First-principles data

Compound & System & Method & Remark & Result \\
\hline
bare (110) face of RuAl & surface Ru atom (bonded to 6 Al and 4 Ru, and to Mo of the adsorbate; 0.3 Å below the adsorbate-free surface's top heavy atom) beside intact adsorbed MoF6, surface concentration Γ = 1.00 nm⁻² & PBEsol ΔSCF on r2SCAN+rVV10 geometries & its lab check passed, but had no case like this; partly dissociated, with a bond stretched by over 18%; its calibration, in a metal, may not carry over; at best metastable, as a reacted form is lower & binding energy of the Ru 3d5/2 photoemission line (zero at the Fermi level, calibrated using one measured line) 279.20 eV \\
bare Ru(0001) & surface Ru atom (bonded to 9 Ru, and to Si of the adsorbate; level with the adsorbate-free surface's top heavy atom; one of 3 alike) beside intact adsorbed SiF2, coverage 0.99 per nm² & RPBE ΔSCF on r2SCAN+rVV10 geometries & its lab check passed, but had no case like this & binding energy of the Ru 3d5/2 photoemission line (zero at the Fermi level, calibrated using one measured line) 279.59 eV; Ru 3d5/2 binding energy shift relative to the substrate peak -0.41 eV \\